DFT results

formula	space group	case	theory	remark	surface energy per unit area [J/m²]
(110)-oriented AuMgPtSc surface	F-43m	9.2 Å thick film	DFT-r2SCAN	-	1.2
(100)-oriented Cd3Mg2Se2Te3 surface	I-4m2	6.7 Å thick film	DFT-HSE06	-	0.3
(11-20)-oriented AsBa3 surface	R-3m	9.2 Å thick film	MS-PBEl	doubtful: it includes the strain energy of another functional's geometry	0.4
(001)-oriented Ba2CoN2 surface	I4/mmm	12.7 Å thick film	DFT-HSE06	doubtful: it includes the strain energy of another functional's geometry	0.2
VNi3	Pmmn	(100) surface, 8.1 Å film	PET-OMat-S (machine-learned potential)	-	2.3
(101)-oriented Al2Co3Mn surface	P4/mmm	5.4 Å thick film	DFT-PBEsol	-	3.0
(001)-oriented Fe3N2 surface	Pnma	22.0 Å thick film	DFT-r2SCAN	-	1.7
(010)-oriented Se2TeZn3 surface	Cc	6.1 Å thick film	DFT-PBEsol	-	0.4
(111)-oriented OSc6Sn2 surface	Fm-3m	10.2 Å thick film	DFT-PBEsol	-	1.3
(010)-oriented As2Ga3In2N3 surface	Cm	7.2 Å thick film	DFT-PBEsol	-	0.7
thallium triiodide (TlI3)	Pnma	(010) surface plane, 12.4 Å thick film	SevenNet-l3i5 (machine-learned potential)	-	0.0
(010)-oriented CoTa surface	Cmcm	4.1 Å thick film	EAM (force field)	-	2.2
YScCS	R3m	(11-20) surface, 8.9 Å film	DFT-r2SCAN	-	1.8
BaOsF6	R-3	(11-20) surface, 7.5 Å film	DFT-PBEsol	-	0.2
(10-11)-oriented Co3Fe2 surface	R-3m	8.5 Å thick film	DFT-r2SCAN	not the ground state; doubtful: it includes the strain energy of another functional's geometry	2.4
(110)-oriented Cu8Rh surface	I4/mmm	10.7 Å thick film	PET-MAD-S 1.6 (machine-learned potential)	-	1.8
(100)-oriented AgAsGa2Se2 surface	I-4m2	8.0 Å thick film	r2SCAN+D4	-	0.6
(110)-oriented Nb4PdTa5 surface	P4/mmm	9.3 Å thick film	r2SCAN+SOC	-	2.4
AlB2P2As	I-4m2	(100) surface, 6.9 Å film	HSE12	doubtful: it includes the strain energy of another functional's geometry	1.3
(100)-oriented Al5Co2Hf surface	I4/mmm	9.8 Å thick film	PET-OMat-S (machine-learned potential)	-	1.9
(110)-oriented Ba2CaSr surface	P4mm	6.8 Å thick film	DFT-HSE06	doubtful: it includes the strain energy of another functional's geometry	0.3
(11-20)-oriented Ba6IrPt surface	R-3	11.4 Å thick film	optB88-vdW	doubtful: it includes the strain energy of another functional's geometry	0.5
(100)-oriented Ni5Sn surface	Cmmm	5.5 Å thick film	DFT-HSE06	doubtful: it includes the strain energy of another functional's geometry	1.3
Ni4S	P-421c	(001) surface, 7.5 Å film	PET-OMat-S (machine-learned potential)	-	1.7